DFT results

crystal	system	method	remark	¹¹⁵In quadrupole coupling C_Q (eQV_zz/h) [MHz]
amorphous InGaZnO4	In atom (bonded to 5 O; to 6 O without the defect; 2.73 Å from the defect) at interstitial H (charge +1; as a hydroxyl; nearest metals Ga at 2.5 Å, In at 2.6 Å, In at 2.7 Å, In at 2.9 Å and Ga at 2.9 Å)	HSE06 on r2SCAN geometries	such values missed their lab check, which had only other elements; a learned potential made the glass; includes a lasting rearrangement of the glass	118
a-In-Zn-O (cation ratio In:Zn = 1:1)	In atom (bonded to 5 O and 1 H; to 5 O without the defect; 2.35 Å from the defect) at an O vacancy holding two H (charge +2; as one H on metal and a hydroxyl; the missing O was bonded to 4 In; nearest metals In at 1.9 Å, In at 2.2 Å, In at 2.3 Å, In at 2.3 Å and Zn at 3.5 Å)	HSE06 on r2SCAN geometries	such values missed their lab check, which had only other elements; a learned potential made the glass	171